DFT results

* Mg₂B in #164: HSE06 hybrid DFT K0 69 GPa
* ordered Ga₀.₂Al₀.₈As₀.₆P₀.₄ in #160: DFT (PBEsol) K0 77 GPa
* MgGa₄ in #87: MACE-MPA-0 (machine-learned potential) K0 45 GPa
* Ta₂NbAu₆ in #166: HSE06 hybrid DFT K0 203 GPa